First-principles data

Crystal & Space group & Theory & Density [g/cm³] & Energy above competing phases [meV/atom] & Cohesive energy [eV/atom] & States at Fermi level [per eV per atom] \\
\hline
CoNi$_{2}$Ge$_{2}$ & P2$_{1}$/m, monoclinic & r²SCAN & 8.34 & 29 & 4.54 & 0.40 \\